DFT results

With r2SCAN meta-GGA, we obtain for SrBi2O4 (R-3m) a density ρ of 6.88 g/cc, a decomposition energy (negative if stable) of 63 meV/atom and a cohesive energy of the solid of 4.32 eV per atom. As measured, SrBi2O4 (C2/m) has a density of 7.392 g/cm³ (from XRD lattice parameters).
With DFT (PBE), we obtain for Ca₄HfN₄ (P1̄) a density ρ of 4.28 g/cc, a decomposition energy (negative if stable) of -21 meV/atom and a cohesive energy of the solid of 5.05 eV per atom.
Calculations on EuBeTaO₅ (C2/c) with r2SCAN meta-GGA yield a density ρ of 7.48 g/cc and a cohesive energy of the solid of 6.62 eV per atom.
With r2SCAN+rVV10, we obtain for Ba₂Pd (P3̄m1) a density ρ of 4.61 g/cc, a decomposition energy (negative if stable) of 19 meV/atom, a cohesive energy of the solid of 3.36 eV per atom and a DOS at the Fermi level of 0.51 per eV per atom.
With r2SCAN meta-GGA, we obtain for Zr₃Si₂ (P4/mbm) a density ρ of 5.85 g/cc, a decomposition energy (negative if stable) of -27 meV/atom, a cohesive energy of the solid of 6.21 eV per atom and a DOS at the Fermi level of 0.76 per eV per atom. As measured, it has a density of 5.9 g/cm³ (tetragonal, theoretical density).
With r2SCAN meta-GGA, we obtain for TaWFe₂B₂ (Pmn2₁) a density ρ of 12.79 g/cc, a cohesive energy of the solid of 6.71 eV per atom and a DOS at the Fermi level of 0.382 per eV per atom.
With r2SCAN+D4, we obtain for BiAsI₃Br₃ (P1̄) a density ρ of 4.89 g/cc.
With r2SCAN+U, we obtain for VO (C2/m) a density ρ of 5.23 g/cc and a DOS at the Fermi level of 0.15 per eV per atom. Measurements on VO (Fm-3m) find a density of 5.76 g/cm³ (288 to 298 K).